Calculated properties

## InGaZnO4 (amorphous, low density, 4.75 g/cm³), O atom (of a hydroxyl; neighbours Zn at 1.90 Å (which has 4 O), In at 2.12 Å (5 O); H at 0.992 Å; 0.99 Å from the defect) at interstitial H (charge -1; as a hydroxyl; nearest metals Zn at 2.5 Å, In at 2.7 Å, In at 2.7 Å, Ga at 2.9 Å and Ga at 3.6 Å)
HSE06 on r²SCAN geometries results
remark: such values missed their lab check; a learned potential made the glass; it may ionize in a larger cell; metals trap two of the electrons, and in HSE06 such forms are almost never as stable as charge +1
C_Q (e²qQ/h) of ¹⁷O: 6.59 MHz
EFG tensor asymmetry: 0.64

## α-quartz SiO2 [P3221], As on Si's site next to F on O's site, charge -1, spin 1/2, about C1 symmetry, nucleus: O with 1 Si at 1.58 Å and 1 As at 2.04 Å, 2.04 Å from the atom with the most spin
r²SCAN on HSE06 geometries results
remark: this charge is never the stable one; the sign means little, as η is near 1
C_Q(¹⁷O): 2.75 MHz

## bare Si(100), with buckled dimers (p(2×2)), Cl atom (bonded to Si; Cl-Si 2.08 Å; one of 4 alike) of intact adsorbed Si2Cl6, coverage 0.85 per nm²
r²SCAN ΔSCF on r²SCAN+rVV10 geometries results
remark: its lab check passed, but had no case like this; at best metastable, as a reacted form is lower
Cl 2p3/2 core ionization energy (relative to the vacuum level of the surface with no adsorbate, calibrated using one experimental peak): 204.30 eV

## HCO adsorbed on the Ru(10-15) surface
rev-vdW-DF2 results
d(C_ads–Ru_surf), shortest: 2.08 Å
d(H_ads–Ru_surf), shortest: 1.89 Å
d(O_ads–Ru_surf), shortest: 2.16 Å
d_C–H of the adsorbed species: 1.20 Å
d_C–O of the adsorbed species: 1.37 Å

## ZnO (zinc(II) oxide) [P63mc], Mn substituting for Zn at the I2 intrinsic stacking fault on (0001), charge state 0
r²SCAN results
magnetic moment of Mn at the site nearest the fault plane: 4.46 μ_B
μ(Mn) far from the fault: 4.47 μ_B

## WAlB (tungsten aluminium boride) [Cmcm], single-crystalline, specularity parameter p = 0, average over crystal orientations
PBEsol + a Boltzmann size-effect model results
remark: not checked against measurements; its bulk resistivity comes from a calculation that missed its lab check
line resistivity at 295 K (5 nm CD, aspect ratio 1): 92.9 uOhm cm
line resistivity at 295 K (10 nm CD, aspect ratio 1): 60.8 uOhm cm
line resistivity at 295 K (20 nm CD, aspect ratio 1): 44.3 uOhm cm
line resistivity at 295 K (50 nm CD, aspect ratio 1): 34.5 uOhm cm

## solid Hf2(C6H18N4Si)2(NMe2)4 (C6H18N4Si has SMILES CN(C)[Si]([N-2])(N(C)C)N(C)C), molecular solid crystallizing in P21/c, primitive cell containing 2 formula units
PBE0-D4//rev-vdW-DF2 results
remark: the same calculation in rev-vdW-DF2 missed its lab check on differences between like compounds; melting and decomposition are ignored; this method overstates metal-organics' vapor pressures, on average over tenfold
vapour pressure at 25 °C expressed as log₁₀(p/Pa): -4.2
vapour pressure at 175 °C expressed as log₁₀(p/Pa): 4.2
vapour pressure at 225 °C expressed as log₁₀(p/Pa): 5.8
vapour pressure at 275 °C expressed as log₁₀(p/Pa): 7.2
sublimation point at 1 Torr: 399 K

## surface reaction CHCHC_ads → CCHC_ads + H_ads on Rh(111) with 4.0 × 10¹⁴ cm⁻² of preadsorbed C, 1.01 nm² of surface per periodic cell
harmonic transition-state theory on rev-vdW-DF2 results
remark: this method missed its lab check on clean surfaces' barriers; the layer rearranges into a higher form than its reference, and a lower one may exist
base-10 logarithm of the forward reaction rate constant in s⁻¹ at 200 °C: 6.1
base-10 logarithm of the forward reaction rate constant in s⁻¹ at 300 °C: 7.3
base-10 logarithm of the forward reaction rate constant in s⁻¹ at 400 °C: 8.2
log10 of the site-normalized backward rate constant in s⁻¹ at unit coverages, 300 °C: 9.1

## CoSi2 [Fm-3m], free-standing 0.71 nm thick (100) film, 5 atomic layers, both faces Si-terminated, with 7.1 H atoms/nm² adsorbed in an ordered layer on the top face, 300 K, current along [011]
PBEsol on rescaled r²SCAN geometries results
remark: not checked against measurements
G_ball/W (ΔE_F = -0.2 eV): 7.44 G₀/nm
G_ball/W (ΔE_F = -0.1 eV): 6.76 G₀/nm
G_ball/W (ΔE_F = +0.1 eV): 7.01 G₀/nm
G_ball/W (ΔE_F = +0.2 eV): 7.66 G₀/nm

## Ti-N cleavage by aqueous HF2⁻ etchant on surface-oxidized Ti nitride (surface cluster model Ti(OH)3-NHTi(OH)3), 3 additional explicit H₂O, etchant at 1 mol L⁻¹, path starting with binding of the new group at the metal center
PBE0-D3(BJ)/SMD//B3LYP-D4 results
remark: this method missed its lab check; the metal has fewer neighbors than in many solids, so may react far more easily than its film; the metal may hold too few waters; ωB97M-V's barriers on metals are below measured ones; forms with a further bridge, which can be much lower, were left out
Gibbs free energy barrier at 25 °C (largest rise from the reactants or any preceding minimum): 32.0 kJ/mol
log10 of the pseudo-first-order Eyring rate constant per bond in s⁻¹ at 25 °C and 1 mol/L etchant: 7.2

## amorphous In-Ga oxide (In:Ga = 2:1), O atom (bonded to 2 In and 1 Ga; 3.46 Å from the defect) at an O vacancy holding two H (charge +2; as one H on metal and a hydroxyl; the missing O was bonded to 3 In and 1 Ga; nearest metals In at 2.1 Å, Ga at 2.1 Å, In at 2.4 Å, In at 2.6 Å and In at 3.3 Å)
HSE06 on r²SCAN geometries results
remark: such values missed their lab check; a learned potential made the glass
C_Q (e²qQ/h) of ¹⁷O: 4.58 MHz

## amorphous Al2O3 surface bearing 7.2 OH groups per nm², reaction MoCl5 → MoCl4* + Cl* at a full inhibitor layer of acetic acid (bound by AcOH + OH* → C2H3O2* + H2O; 5.4 per nm²), less one molecule per cell,, cell footprint 1.11 nm²
rev-vdW-DF2//r²SCAN+rVV10 results
remark: not checked against measurements; a structure isn't fully relaxed; from a constrained structure, not a true saddle; one patch of a glass that a learned potential made; the reference layer relaxed to a lower form; the slab has a lower form
transition-state energy relative to the separated reactants: 1.56 eV
energy barrier with respect to the adsorbed state: 2.59 eV
ΔE_TS, inhibited minus uninhibited surface, each at its best site: 2.97 eV